DFT results

Sr3Au4Bi2 intermetallic (space group C2/m) by r2SCAN+rVV10 → reflectivity (450 nm) 52 %, reflectivity (550 nm) 54 %, reflectivity (633 nm) 48 %, reflectivity (650 nm) 47 %
Ta5Nb2W intermetallic (space group Pbam) by r2SCAN → D(EF) 0.97 per eV per atom
BaSrAgZn intermetallic (space group Amm2) by r2SCAN → imaginary part of the interband dielectric function at 3 eV 4.1, imaginary part of the interband dielectric function at 5 eV 2.9
Ti3Al2 intermetallic (space group R-3m) by r2SCAN → imaginary part of the interband dielectric function at 0.5 eV 30, imaginary part of the interband dielectric function at 0.75 eV 27, imaginary part of the interband dielectric function at 1 eV 28, imaginary part of the interband dielectric function at 1.25 eV 29, imaginary part of the interband dielectric function at 1.5 eV 27, imaginary part of the interband dielectric function at 2 eV 21